DFT results

PBE gives Ta5MoN6 (space group P-31m) an electronic DOS in a window of about ±0.4 eV centered on the Fermi energy of 0.306 states/eV per atom.
r²SCAN predicts that MgAl2SiO6 (space group P-3m1) (under biaxial strain of -1.5% in the (0001) plane) has a directional harmonic mean hole mass ⟨1/mh*⟩⁻¹ of 1.254 m_e.
PBEsol predicts that BaPbZr2O6 (space group Pmm2) (uniaxially strained by +1% along [001], zero transverse strain) has a mean nearest-neighbour (NN) spacing of 2.164 Å, a shortest center-to-vertex distance in the Zr coordination polyhedron of 2.005 Å and a largest Zr–ligand distance in the first coordination shell of 2.196 Å.
PBE gives WO3 (space group Pm-3m) (-1% biaxial strain in the (001) plane) (remark: doubtful) a directional harmonic mean hole mass ⟨1/mh*⟩⁻¹ of 1.731 m_e.
PBEsol gives PtNiCuAl (space group P4mm) a volume per atom of 13 Å3/atom.
LDA predicts that TlInGeCl3I3 (space group R3m) (under biaxial strain of -3% in the (0001) plane, other dimensions fixed) has a calculated bandgap of 0.0 eV.
LDA gives PHF2 (space group P212121) (at 3 GPa) a volume per atom of 10 Å3/atom.
r²SCAN gives Na2Li2CrO4 (space group Cmcm) a magnetization M of 0.2 μB/atom.
r²SCAN gives PbSi3 (space group C2/m) a volume per atom of 24 Å3/atom.
PBE+U gives CoNiW2O8 (space group C2/m) a volume per atom of 13 Å3/atom.
PET-OMAD-S (machine-learned potential) gives SnSi7 (space group P-43m) a K0 of 80 GPa.
MACE-MPA-0+D3(BJ) (machine-learned potential) predicts that La2PbTiO6 (space group R-3) has a Voigt–Reuss–Hill shear modulus of 36.74 GPa, an aggregate Young's modulus Y (VRH) of 98.95 GPa, an elastic modulus C11 of 232.7 GPa, an elastic modulus C12 of 130.6 GPa, an elastic modulus C13 of 52.59 GPa and an elastic modulus C33 of 121.3 GPa.
PBEsol predicts that WNb (space group Pm-3m) (under an applied pressure of 8 GPa) (remark: without LO-TO splitting) has a highest Γ-point phonon frequency of 250 1/cm.
PET-MAD-S 1.6 (machine-learned potential) predicts that Li2InAlS4 (space group I-4) has an elastic modulus C44 of 31.87 GPa, a Poisson's ratio (Hill) of 0.292, a longitudinal wave velocity of the polycrystalline aggregate of 5.100 km/s, a polycrystalline transverse sound velocity of 2.765 km/s and a ΘD (elastic) of 331.3 K.
LDA predicts that monoclinic Cr3Se4 (uniaxial [010] strain of -1%) has a magnetization M of 1.3 μB/atom.
PBE gives inverse perovskite Ti3InN (uniaxial [110] strain of +2.25%) a calculated bandgap of 0.0 eV.
PET-OMat-S (machine-learned potential) gives pyrochlore Y2Hf2O7 (space group Fd-3m) (+1% uniaxial strain along [110], other dimensions held) an energy relative to the unstrained structure of 1.197 meV/atom and a σ (uniaxial, tension positive) of 2.868 GPa.
LDA predicts that tetragonal FeTe (space group P4/nmm) (remark: doubtful: the cells may be in different spin or electronic states, so their differences needn't come from the stated change) has a K0 of 70 GPa.
PBE gives MnSnBi (space group Fmmm) a cell parameter a of 5.619 Å, a b of 9.804 Å, a lattice parameter c of 9.877 Å, a ρ_calc of 9.342 g/cm3, a mean nearest-neighbour (NN) spacing of 2.907 Å and a shortest center-to-vertex distance in the Mn coordination polyhedron of 2.809 Å.
rSCAN predicts that MnFe3 (space group P4/mmm) (under biaxial strain of -2% in the (110) plane) has a magnetization M of 2.2 μB/atom.
PBEsol gives MgCdZn2Se4 (space group Pm) (remark: doubtful) an orientationally averaged electronic relative permittivity εr,∞ of 6.879 and a static refractive index n(0) averaged over directions of 2.623.
LDA gives Pb4Sn3Se7 (space group R-3m) (R-3m ordering, 43% unlike pairs) a cell parameter a of 4.228 Å, a lattice parameter c of 72.55 Å, a ρ_calc of 7.706 g/cm3 and a mean nearest-neighbour (NN) spacing of 2.976 Å.
r²SCAN predicts that In2AlP3 (space group I-4m2) (lattice parameters set to In2AlAs3 values) has an elastic modulus C33 of 80.49 GPa, an elastic modulus C44 of 45.51 GPa, a Poisson's ratio (Hill) of 0.182, a longitudinal wave velocity of the polycrystalline aggregate of 5.097 km/s, a polycrystalline transverse sound velocity of 3.179 km/s and a ΘD (elastic) of 350.0 K.
PBEsol predicts that InPS4 (space group I-4) (under biaxial strain of +1.5% in the (100) plane) has an energy relative to the unstrained structure of 1.456 meV/atom and an average in-plane normal stress (+ tensile, − compressive) of 0.636 GPa.
PET-OMat-S (machine-learned potential) gives Fe4Co3Ni (space group P4/mmm) a formation energy per atom of 0.0 eV/atom.
r²SCAN gives a nanosheet of PtZrTiS6 a calculated lowest direct band-gap energy E_dir of 1.410 eV.
PBEsol gives CoNi7Ge4Si4 (space group Pm) (under biaxial strain of +2% in the (010) plane) a volume per atom of 12 Å3/atom.
PBE0@PBE predicts that CaMg2Bi2 (space group P-3m1) (lattice parameters set to CaMg2Sb2 values) has a calculated lowest direct band-gap energy E_dir of 1.873 eV.
PET-OMAD-S (machine-learned potential) predicts that TiTaC2 (space group R-3m) has a volume per atom of 10 Å3/atom.
r²SCAN gives In4P3Sb (space group R3m) (remark: without LO-TO splitting) a highest Γ-point phonon frequency of 323 1/cm.
PBE gives InBNP (space group P3m1) (remark: without LO-TO splitting) a highest Γ-point phonon frequency of 903 1/cm.
PET-OMat-S (machine-learned potential) gives CoPd3Ge2 (space group Amm2) a lowest zone-centre optic mode frequency (negative when imaginary) of 62.28 1/cm.